crystal & functional & remark & zero-point correction to the barrier to pass through the sheet from where it lands [eV] \\
\hline
one Se atom on free-standing graphene with a trivacancy & r2SCAN+rVV10 & bonds of the sheet break open; only between two bound sites, not for getting free; assumes that the spin changes freely & -0.01 \\